Calculated properties

Q: What does r2SCAN+rVV10 give for C$_{11}$H$_{11}$NO$_{5}$Zn in P$\bar{1}$, triclinic?
A: The electron mass within layers is 20 m_e, the electron density of states mass is 12 m_e, the effective density of conduction states at 300 K is 1e+21 per cm³, the distance to the next conduction band is 0.40 eV, the hole mass is 12 m_e and the hole mass within layers is 8.2 m_e.